Simulation summary

Crystal; Functional; Remark; Cu monovacancy formation energy [eV]; SIA formation energy of Cu [eV]
volume self-diffusion in copper; rev-vdW-DF2; the same calculation in r2SCAN missed its lab check; 1.12; 3.24